Calculated properties

We ran r2SCAN+rVV10 on a surface Si atom (bonded to 3 Si, and to O of the adsorbate; 0.4 Å below the adsorbate-free surface's top heavy atom) beside intact adsorbed HCOOH on adsorbate-free Si(100) with buckled Si-Si dimers in a p(2×2) arrangement (adsorption density 0.85 nm⁻²) (remark: at best metastable, as a reacted form is lower) and found that its min. Si-Si bond distance is 2.33 Å, its maximum Si–Si bond length is 2.35 Å and its bond length between surface Si and adsorbate O is 1.68 Å.